HSE06 run on YbNaP2O7 (P21/c, No. 14) finished: computed minimum direct band gap = 5.01 eV
HSE06 run on Gd6MgSi2S14 (P3) finished: computed minimum direct band gap = 3.05 eV
HSE06 run on C3H3F3LiNO3S (P21/c, No. 14) finished: computed minimum direct band gap = 8.16 eV, computed Eg^SOC = 8.14 eV
HSE06 run on URb4S5 (I4, No. 79) finished: computed minimum direct band gap = 2.31 eV, computed Eg^SOC = 1.81 eV, computed lowest direct bandgap including spin-orbit interaction = 1.91 eV